When BH$_{3}$(a) → BH$_{2}$(a) + H(a) on the Ir(111) surface with a preadsorbed boron density of 21.3 atoms/nm² (slab cell with a surface area of 1.03 nm²) is calculated with r2SCAN+rVV10//rev-vdW-DF2 (remark: the same calculation in rev-vdW-DF2 missed its lab check on clean surfaces' barriers; the surface itself rearranges; the layer rearranges into a higher form than its reference, and a lower one may exist; the search may have missed a lower arrangement of the layer), the activation energy (E$_{a}$) relative to the adsorbed reactant state is 0.34 eV, the transition-state energy relative to the separately adsorbed products is 1.18 eV and the transition-state energy referenced to the vapor-phase reactant is -2.21 eV.